DFT results

thermal ALD of NiSi2 on Si-terminated NiSi2(111) from Ni(iPr-dad)2, then SiH2Cl2 (doses: 10 Pa for 2 s then 100 Pa for 10 s, with 5 s purges, iPr-dad: 1,4-diisopropyl-1,4-diazabutadiene) was studied in a mean-field microkinetic model on rev-vdW-DF2 (worse than guessing on published processes) (remark: this model missed its lab check; growth from the precursor alone may be false; the model has no sink for the precursor's carbon, so any that stays limits growth; some by-products' volatility is assumed; saturation is unsure, as dense layers rebuild the surface; unlimited, CVD-like growth from an endless supply of gas, with solid C favoured), where its net Ni growth per cycle at 400 °C equals 0.53 atoms/nm² and its net Si growth per cycle at 400 °C equals 1.1 atoms/nm².